Within DD-RSH-CAM, Na on Al's site in zinc-blende AlAs (F-43m) is found to have a zero-phonon line energy E_ZPL for capture of an electron by the defect with charge -1 of 1.14 eV, an E_rel (e⁻ capture at q = -1) of 0.27 eV, an average phonon energy ⟨ħω⟩ for electron trapping at a defect of charge -1 of 33 meV, a HR factor S, lower limit (e⁻ capture, charge state -1) of 8.1, a classical barrier for nonradiative electron capture in the -1 charge state of 0.71 eV and a luminescence peak if a centre of charge -1 captures an electron radiatively of 0.88 eV. The copper interstitial (Cuᵢ) in HfZrO₄ (HZO) (P1̄, no. 2) (ordered alloy) was studied in HSE (remark: a lower state may be missing; this method missed its lab check on levels), where its zero-phonon line energy E_ZPL for capture of an electron by the defect with charge +2 equals 3.02 eV, its E_rel (e⁻ capture at q = +2) equals 1.43 eV, its average phonon energy ⟨ħω⟩ for electron trapping at a defect of charge +2 equals 60 meV, its classical barrier for nonradiative electron capture in the +2 charge state equals 0.44 eV, its luminescence peak if a centre of charge +2 captures an electron radiatively equals 1.58 eV and its emission linewidth at 300 K for electron capture by the +2 charge state equals 0.76 eV.